Compound  Case  Functional  Remark  Charge state stable for all Fermi levels in the Si band gap [e]
O vacancy near the interface of HfO2/SiO2 on Si(001) (model 2)  a-HfO2, 4.6 Å from interface 3 = 2nd SiO2/HfO2 interface, 3×Hf coordination  HSE06 hybrid DFT  one site in one model; shallow levels aren't counted; a lower structure may be missing  2